Computed values

| Compound | System | Functional | Remark | Result |
|---|---|---|---|---|
| elementary step *H$_{2}$O → *OH + *H on Rh(111) in the presence of 1.9 adsorbed MeCp per nm² | 1.57 nm² cell | harmonic transition-state theory on rev-vdW-DF2 | this method missed its lab check on clean surfaces' barriers | log10 k$_{f}$(200 °C) in s⁻¹ 5.4; log10 k$_{f}$(300 °C) in s⁻¹ 6.5; log10 k$_{f}$(400 °C) in s⁻¹ 7.2; log10 of the reverse rate constant in s⁻¹ at 300 °C, per site at unit coverages 6.8; decadic logarithm of the reactive sticking coefficient at 300 °C in the absence of blocking by the layer -4.2 |
| Si$_{2}$H$_{6}$* → SiH$_{3}$SiH$_{2}$* + H* on acac-precovered Ir(211) (1.6 acac/nm²) | 1.82 nm² cell, acac: acetylacetonate | harmonic transition-state theory on rev-vdW-DF2 | this method missed its lab check on clean surfaces' barriers; it may split as it lands; the layer has a lower arrangement that the search missed; the search may have missed a lower arrangement of the layer; the saddle is mainly another motion than the bond's breaking; may be too fast, as any rise to the separated fragments isn't counted; a reactant or product has no intact minimum | log10 k$_{f}$(200 °C) in s⁻¹ 12.0; log10 k$_{f}$(300 °C) in s⁻¹ 12.1; log10 k$_{f}$(400 °C) in s⁻¹ 12.1 |